First-principles data

* Au lattice-matched in-plane to an V(100) substrate: r2SCAN+rVV10 (remark: this method missed its lab check on wetting; the slab's magnetism may be an artefact) energy cost per film atom of growing monolayer 1 from strain-free bulk metal (negative when wetting is favoured) -0.95 eV, incremental formation energy per atom of layer 2 vs. unstrained bulk metal -0.08 eV, incremental formation energy per atom of layer 3 vs. unstrained bulk metal 0.07 eV, first-monolayer wetting energy per unit area relative to the bulk metal (negative = wetting) -1.72 J/m², −E_ads per atom for the first monolayer, relative to free atoms (positive = bound) 4.77 eV, first-monolayer subsurface energy relative to the surface overlayer, per atom (negative if burial is favoured) 0.79 eV
* V lattice-matched in-plane to an Ru(0001) substrate: rev-vdW-DF2 (remark: the same calculation in r2SCAN+rVV10 missed its lab check on wetting) energy cost per film atom of growing monolayer 1 from strain-free bulk metal (negative when wetting is favoured) 0.07 eV, incremental formation energy per atom of layer 2 vs. unstrained bulk metal -0.15 eV, incremental formation energy per atom of layer 3 vs. unstrained bulk metal 0.08 eV, first-monolayer wetting energy per unit area relative to the bulk metal (negative = wetting) 0.18 J/m²